- SiMe2(NMe2)2 adsorbed on bare CoSi2(111), ending in a Si-Co-Si trilayer, coverage 0.91 × 10¹⁴ cm⁻², molecular state: rev-vdW-DF2 shortest bond length between an N atom of the adsorbate and an Si atom of the surface 2.21 Å